{"compound": "a-InGaZnO₄", "system": "In atom (with a share of the trapped electrons; neighbours O at 2.20, 2.26, 2.30 and 2.33 Å; nearest metal Zn at 2.67 Å; 1.78 Å from the defect) at an O vacancy holding one H (charge -1; as H on metal; the missing O was bonded to 1 In, 1 Ga and 1 Zn; nearest metals In at 1.8 Å, Zn at 1.9 Å, Ga at 2.1 Å, In at 2.7 Å and In at 3.5 Å)", "method": "LAK on r2SCAN geometries", "remark": "such values missed their lab check, which had only other elements; a learned potential made the glass; it may ionize in a larger cell; metals trap two of the electrons, and in HSE06 such forms are almost never as stable as charge +1", "quadrupole coupling constant C_Q of ¹¹⁵In [MHz]": -303, "asymmetry ηQ of the quadrupole coupling tensor": 0.29}